DFT results

crystal & symmetry & case & method & remark & formation energy [eV/atom] & expt. \\
\hline
V2CoNiSi2 & P-3m1 & 2 + 2 superlattice & PET-OMat-S (machine-learned potential) & - & -0.51 & - \\
ordered Nb₃Te₀.₅S₀.₅ & P-3 & superlattice, 3/3 stacking & PBEsol & - & -0.24 & - \\
ZnSiSb₂ & I-42d & - & PBEsol & - & 0.06 & - \\
Mo₃Ta & P4/mmm & - & MACE-MPA-0 (machine-learned potential) & - & -0.11 & - \\
Ni2In-type AlZr₂ & - & - & revTPSS & doubtful: it includes the strain energy of another functional's geometry & -0.38 & - \\
NbMoS4 & R3m & 2 + 2 superlattice & BEEF-vdW & - & -0.98 & - \\
Cu2SnBi & P-6m2 & - & PET-MAD-S 1.6 (machine-learned potential) & - & 0.07 & - \\
Ga₂Co₂Sc & I4/mmm & - & revTPSS & doubtful: it includes the strain energy of another functional's geometry & -0.34 & - \\
Ni₃Ba & R-3m & - & PET-OMat-S (machine-learned potential) & - & 0.00 & - \\
PdV₅ & P4/mmm & - & PBEsol & - & -0.09 & - \\
TlCaSeBr & R3m & - & r²SCAN+rVV10 & - & -1.69 & - \\
CuPtCo & C2/m & - & r2SCAN & doubtful: it includes the strain energy of another functional's geometry & -0.05 & - \\
MoNi3 & P63/mmc & - & LDA & doubtful: it includes the strain energy of another functional's geometry & -0.07 & - \\
GaAlTi₄O₂ & P-6m2 & superlattice, 1/1 stacking & HSE06 & - & -1.52 & - \\
ordered Mo₀.₅W₀.₅Al₅ & P312 & superlattice, 1/1 stacking & AM05 & doubtful: it includes the strain energy of another functional's geometry & -0.20 & - \\
Pt₄RhCo & Cmme & superlattice, 2/2 stacking & PET-OMat-S (machine-learned potential) & - & -0.06 & - \\
In₂Mg₄CaSrO₂ & P4/mmm & superlattice, 2/2 stacking & PBEsol & - & -1.09 & - \\
ZnTa₃ & Pm-3n & - & r2SCAN & - & 0.08 & - \\
AlCsAsH & P3m1 & - & LDA & - & -0.50 & - \\
WC-type ZrTe & - & - & r²SCAN-L & - & -0.96 & - \\
Y₂SeSF₂ & P2/m & superlattice, 1/1 stacking & PBEsol & - & -2.92 & - \\
AlB2-type MoB₂ & - & - & PET-OMAD-S (machine-learned potential) & - & -0.34 & formation enthalpy = -96.3 kJ/mol (hexagonal, 298 K) \\
V₂Ta₂GeSi & P4mm & - & LAK & doubtful: it includes the strain energy of another functional's geometry & -0.50 & - \\
BaC2 & C2/m & - & RPA@r²SCAN & - & -0.18 & BaC2 (I4/mmm): formation enthalpy = -17.7 kcal/mol (298 K) \\